Calculated properties

When Ti-site Co in anatase titanium dioxide [I4₁/amd] (charge 0, spin 1/2, about C2v symmetry, nucleus: Ti with 6 O at 1.92 to 2.00 Å, 3.03 Å from the atom with the most spin, mean of 2 alike) is calculated with PBEsol on HSE06 geometries (remark: not checked against measurements; a lower, rearranged state exists), the CQ(⁴⁷Ti) is -10.9 MHz.
When a defect pair of Al-site Si and Al-site Ti in w-aluminum nitride (charge +1, spin 1/2, about C1 symmetry, nucleus: Ti with 4 N at 1.95 to 2.06 Å, part of the defect and with the most spin) is calculated with HSE (remark: not checked against measurements), the CQ(⁴⁷Ti) is 35.1 MHz and the nuclear quadrupole coupling asymmetry η is 0.28.
We ran r²SCAN on HSE06 geometries on a defect pair of Hf-site La and Hf-site Ti in ordered Hf₀.₅Zr₀.₅O₂ [Pc] (polar orthorhombic phase, Hf and Zr in alternate (001) planes, charge 0, spin 1/2, about C1 symmetry, nucleus: Ti with 7 O at 1.86 to 2.40 Å, part of the defect, 2.16 Å from the atom with the most spin) (remark: not checked against measurements; a lower, rearranged state exists) and found that its CQ(⁴⁷Ti) is 39.1 MHz.
When Ti-site Ru in tetragonal strontium titanate (charge +1, spin 3/2, about C1 symmetry, nucleus: Ti with 6 O at 1.87 to 2.04 Å, 3.93 Å from the atom with the most spin, mean of 3 alike) is calculated with r²SCAN on HSE06 geometries (remark: not checked against measurements; some of the distortion may be the host's own), the CQ(⁴⁷Ti) is 10.2 MHz.
We ran HSE on Ti on Hf's site next to a vacancy of O in HfSiO4 [I41/amd] (charge +1, spin 1/2, about Cs symmetry, nucleus: Ti with 7 O at 2.02 to 2.50 Å, part of the defect and with the most spin) (remark: not checked against measurements) and found that its CQ(⁴⁷Ti) is -36.3 MHz and its nuclear quadrupole coupling asymmetry η is 0.32.
When a defect pair of antisite Si on the N sublattice and Si-site Ti in beta-silicon nitride [P6₃/m] (charge +3, spin 1, on the N site with 3 Si at a mean 1.74 Å, about Cs symmetry, nucleus: Ti with 6 N at 2.47 to 2.61 Å and 3 Si at 2.71 to 2.80 Å, part of the defect and with the most spin) is calculated with PBEsol on HSE06 geometries (remark: not checked against measurements), the CQ(⁴⁷Ti) is 19.1 MHz.
When N on O's site next to Ti on Zr's site in monoclinic ZrO2 [P21/c] (charge 0, spin 1/2, on the O site with 3 Zr at a mean 2.09 Å, about C1 symmetry, nucleus: Ti with 6 O at 1.86 to 2.35 Å and 1 N at 1.96 Å, part of the defect, 1.96 Å from the atom with the most spin) is calculated with r²SCAN on HSE06 geometries (remark: not checked against measurements; this charge is never the stable one), the CQ(⁴⁷Ti) is -30.6 MHz.